Calculated properties

| crystal | system | theory | remark | log10 of the per-bond transition state theory rate in s⁻¹ at 80 °C with 1 M preformed etchant complex |
|---|---|---|---|---|
| wet-chemical scission of the organosilicate low-k model compound Si(OSiH3)(CH3)2–OSiH3 at its Si–O bond by F⁻ plus NH4⁺ in aqueous medium | with 3 extra water molecules treated explicitly, 1 mol L⁻¹ preassembled etchant, via an associative pathway | ωB97M-V/C-PCM//B3LYP-D4 | this method missed its lab check; the change with temperature is unreliable | -0.5 |